DFT results

crystal  space group  case  theory  remark  ρ0↑ (↑ = spin parallel to the starting moments) [uOhm cm]  spin-resolved residual resistivity for spin opposite to the starting magnetization [uOhm cm]
AlCo  Pm-3m  random distribution of interstitial carbon, c = 6.1/100 per lattice site, FM starting guess, static ions, averaged over current directions  r2SCAN + Kubo-Greenwood on PBEsol geometries  not checked against measurements; functionals differ widely on it; not fully relaxed; this functional tends to overestimate metals' moments  180  180
VAl3  I4/mmm  disorder due to antisite defects, D0_22-type, order parameter η = 0.00 (η = 1 ordered, η = 0 random), moments initialized parallel, no thermal atomic motion, isotropic average  r2SCAN + Kubo-Greenwood on PBEsol geometries  not checked against measurements; some moments ended antiparallel, which may not be the lowest order; a cell changed shape, which a film might not allow; this functional tends to overestimate metals' moments  300  280
CoSi2  Fm-3m  random distribution of interstitial carbon, 12.1 per 100 lattice sites, begun on the site that a DFT search chose, begun with parallel moments, atoms at rest, averaged over directions  LDA + Kubo-Greenwood on PBEsol geometries  not checked against measurements; the interstitials may not be on their most stable site; another site could change it twofold or more; many defects may have changed form on relaxing; some light atoms bonded to each other; not fully relaxed  280  280